Computed values

Q: What does HSE06 on r2SCAN geometries give for an O atom (bonded to 2 Ga; 3.70 Å from the defect) at an O vacancy with one H 2.7 Å away (charge -1; as H on metal; the missing O was bonded to 1 In, 1 Ga and 1 Zn; the metals nearest to the vacant site are In at 1.3 Å, Ga at 1.6 Å, Zn at 2.7 Å, In at 3.1 Å and Ga at 3.4 Å) in a-InGaZnO₄ obtained at a quenching rate of 270 K ps⁻¹ (remark: such values missed their lab check; a learned potential made the glass; metals trap two of the electrons, and in HSE06 such forms are almost never as stable as charge +1)?
A: The nuclear quadrupole coupling constant C_Q of ¹⁷O is -5.57 MHz.

Task: estimate the GGA-PBEsol result for a single Co adatom on a 1-ML pseudomorphic Ru overlayer on Pt(111) (remark: the added element's arrangement is assumed).
Answer: nearest-neighbour distance to Ru at the saddle point for the most facile hop 2.23 Å, Δz from the clean surface's topmost atom, at the saddle point of the hop with the lowest activation energy 1.52 Å, Bader charge at the transition state for the most favourable hop 0.12 e and magnitude of the Hirshfeld atomic spin population N↑ − N↓ of the adatom at the easiest hop's saddle point 1.71 μ_B

Q: What does HSE give for Os incorporated on the Hf sublattice (OsHf) in m-hafnia (charge +1, spin 3/2, about C1 symmetry, nucleus: Hf with 7 O at 2.04 to 2.21 Å, 3.19 Å from the atom with the most spin) (remark: hardly checked against measurements for such a metal; the isotropic part lacks core polarization)?
A: The isotropic hyperfine coupling constant of ¹⁷⁷Hf is 10.4 MHz and the axial part (A∥ − A_iso)/2 of the ¹⁷⁷Hf hyperfine tensor is 0.70 MHz.

Q: What does HSE06-D3(BJ)//r2SCAN+rVV10 give for the etch step (*Si)2(*SiBr)SiBr + H2O(g) → (*Si)2(*SiBr)Si(OH) + HBr(g) (H2O replacing Br) on bromine-passivated Si(100)-2×1 surface with one bromine atom on each dimer atom (1.18 nm² cell) (remark: r2SCAN+rVV10 missed its lab check on barriers; a higher saddle may lie on the way; the saddle covers only a later part of the step; the saddle may be that of another motion)?
A: The activation energy Ea with respect to the adsorbed reactant state is 0.87 eV, the relative TS energy (separated reactants = 0) is 0.62 eV and the overall energy barrier (largest increase from any state to a subsequent one, including desorption) is 0.87 eV.